Calculated properties

DFT (PBEsol) gives FeTi2 (I4/mmm, tetragonal) a N(E) within ~0.2 eV of EF of 1.156 states/eV per atom, a Fermi-surface average of vF of 2.466 10⁵ m/s, a Voigt–Reuss–Hill shear modulus of 69.46 GPa, a polycrystalline Young's modulus (Hill) of 182.7 GPa, an elastic tensor component C11 of 313.6 GPa and an elastic tensor component C12 of 91.81 GPa.
DFT (PBEsol) gives PbPd2Ce2 (100) (P4/mbm, tetragonal) (thickness t = 11.7 Å) a N(E) within ~0.2 eV of EF of 3.925 states/eV per atom.
r²SCAN+D3(BJ)+SOC gives the (001) surface of SrBiAs (Cmcm) (4.3 Å film) (remark: doubtful) a N(E) within ~0.2 eV of EF of 0.930 states/eV per atom.
optB88-vdW gives WTaGe (10-10) (P-62m, hexagonal) (thickness t = 6.1 Å) a N(E) within ~0.2 eV of EF of 0.677 states/eV per atom.
HSE06 hybrid DFT predicts that Al4RhRu3 (100) (I4/mmm, tetragonal) (thickness t = 10.5 Å) (remark: doubtful) has a N(E) within ~0.2 eV of EF of 0.448 states/eV per atom.
r²SCAN+SOC predicts that Ta2C (10-10) (P-31m, trigonal) (thickness t = 7.8 Å) has a N(E) within ~0.2 eV of EF of 0.528 states/eV per atom.
DFT (PBEsol) predicts that Al2ZnNi3 (110) (P4/mmm, tetragonal) (thickness t = 8.1 Å) has a N(E) within ~0.2 eV of EF of 0.481 states/eV per atom.
DFT (PBEsol) gives AuPd (Pmma, orthorhombic) a N(E) within ~0.2 eV of EF of 0.724 states/eV per atom and a Fermi-surface average of vF of 3.813 10⁵ m/s.
DFT-LDA predicts that MgNiSi (P4/nmm) has a N(E) within ~0.2 eV of EF of 0.505 states/eV per atom.
HSE06 hybrid DFT gives In5P2Sb3 (010) (Immm, orthorhombic) (thickness t = 11.5 Å) a N(E) within ~0.2 eV of EF of 0.281 states/eV per atom.
vdW-DF2 gives ZnCo2Sc2 (100) (Immm, orthorhombic) (thickness t = 11.8 Å) a N(E) within ~0.2 eV of EF of 0.741 states/eV per atom.
r2SCAN meta-GGA predicts that a (001) film of Au4Ag3In2 (about 8 Å thick (on the ordered crystal's own axes), with Ni for the outermost Ag) has a N(E) within ~0.2 eV of EF of 0.518 states/eV per atom.